Computed values

CoIr2Sc3Sn3 (P-62m, No. 189) | HSE06 | density of electronic states g(E) within roughly 0.4 eV on either side of the Fermi level: 0.286 states/eV per atom | spin polarization around the Fermi energy: -11.50 % | maximum spin magnetic moment on a single atom: 1.234 μ_B